First-principles data

Ag₂CdGeTe₃Se (Cm) was studied in a search for surface states (r2SCAN+rVV10) (remark: may differ on a face or cut of like energy; a learned potential puts a cut that couldn't be used 0.07 J/m² lower; a narrow gap among heavy atoms, without spin-orbit coupling), where its calculated reach of empty surface states into the gap equals 0.00 eV, its calculated reach of filled surface states into the gap equals 0.00 eV and its calculated part of the gap that surface states fill equals 0.00 eV.
When ScSb (Fm-3m) is measured, the cohesive energy is 774 kJ/mol (heats of formation). Within DFT-r2SCAN, rock-salt scandium monoantimonide is found to have a density of 5.44 g/cm³, a cohesive energy of 4.41 eV/atom and a states at Fermi level of 0.144 per eV per atom.